Simulation summary

With r2SCAN+rVV10, we obtain for monoclinic BaAuVTe3 (P21/m) a volume of 29.5 A^3/atom.